DFT results

Calculations on Ti6Rh5Au in Immm, #71 with DFT-r2SCAN yield a magnetization M of 0.00 Bohr magnetons per atom.
Calculations on Cs3YNp2Se6 in C2/m, #12 with r²SCAN+rVV10 shifted to the HSE06 gap yield a calculated blueshift of the absorption onset from the bandgap of 0.27 eV, a threshold energy for direct absorption of 10 per micrometer of 2.30 eV, an α_dir(589 nm) of 5.9 per μm and a limiting efficiency of a 0.5-micrometre-thick solar cell based on the direct absorption spectrum of 21.7 %.
With DFT-r2SCAN, we obtain for Sc2Ru5B2Sb in P4/mbm, #127 an enthalpy of formation of -0.60 eV atom⁻¹.
With DFT-r2SCAN, we obtain for La2PdGa2 in C2/m, #12 a second-order elastic constant C44 of 42.6 GPa, a second-order elastic constant C55 of 17.4 GPa, a second-order elastic constant C66 of 51.3 GPa, a second-order elastic constant C15 of 9.5 GPa, a second-order elastic constant C25 of 5.7 GPa and a second-order elastic constant C35 of -16.2 GPa.
With DFT-r2SCAN, we obtain for ScCoSi2 in Pnma, #62 a second-order elastic constant C44 of 115 GPa, a second-order elastic constant C55 of 84.4 GPa and a second-order elastic constant C66 of 92.0 GPa.
With DFT-r2SCAN, we obtain for RhSbTe in P21/c, #14 a Vzz at the Rh nucleus of -2.01 ×10²¹ V/m², a Rh-site field-gradient asymmetry parameter of 0.63, a Vzz at the Sb nucleus of 30.0 ×10²¹ V/m², a Sb-site field-gradient asymmetry parameter of 0.06, a modulus of the antimony nuclear quadrupole coupling e²Qq/h of 394 MHz and a frequency of the uppermost Sb NQR line of 118 MHz.
Calculations on Cs2CaPu3O12 in P-1, #2 with DFT-r2SCAN yield a mn* at 22° to the bc-plane normal of 2.6 mₑ and an electron effective mass along a direction 6° from [01−1] of 8.4 mₑ.
With DFT-r2SCAN, we obtain for ordered SrCu2Sn0.5Ge1.5 in P-4m2, #115 an absorption cross section per unit volume of a small sphere in water from 400 to 700 nm of 26 μm²/μm³ and an absorption cross section per unit volume of a small sphere in water from 700 to 1350 nm of 5.8 μm²/μm³.
With DFT-r2SCAN, we obtain for Ag3BeF5 in I4/mcm, #140 a bulk elastic modulus of 72 GPa.
With DFT-r2SCAN, we obtain for the 119Sn Mössbauer spectrum of SrNi5Sn2 in Immm a Sn isomer shift relative to CaSnO3 or SnO2 of 1.75 mm/s, a ΔEQ(Sn) of 0.98 mm/s, a Vzz at the Sn nucleus of -11.0 ×10²¹ V/m² and a Sn-site field-gradient asymmetry parameter of 0.67.
Calculations on MgPd3O6 in Cmmm, #65 with DFT-r2SCAN yield an electron effective mass along c of 1.5 mₑ, an electron m* (∥ a) of 1.6 mₑ and an electron mass parallel to the b-axis of 2.5 mₑ.
Calculations on Rh3In2Sb in Cmcm, #63 with DFT-r2SCAN yield a N(EF) of 0.32 per eV per atom.
With DFT-r2SCAN, we obtain for SrZn2AlGe in Imm2, #44 an optical reflectivity R at 450 nm of 58 %, an optical reflectivity R at 550 nm of 51 %, an optical reflectivity R at 633 nm of 46 % and an optical reflectivity R at 650 nm of 46 %.
Calculations on KMo3O6(PO4)2 in P21/m, #11 with DFT-HSE06 yield a largest unsigned sphere-projected magnetic moment among molybdenum sites of 0.39 Bohr magnetons.
Calculations on Rh2VSi in I4/mmm, #139 with DFT-r2SCAN yield a Vzz at the Rh nucleus of 2.12 ×10²¹ V/m², a Rh-site field-gradient asymmetry parameter of 0.00, a Vzz at the V nucleus of 1.11 ×10²¹ V/m², a V-site field-gradient asymmetry parameter of 0.00, a modulus of the vanadium nuclear quadrupole coupling e²Qq/h of 1.40 MHz and a frequency of the uppermost V NQR line of 0.299 MHz.
Calculations on ordered PbTe0.75S0.25 in P4/mmm, #123 with r²SCAN+rVV10 yield a shortest Pb–S bond length of 2.99 Å and a shortest Pb–Te bond length of 3.16 Å.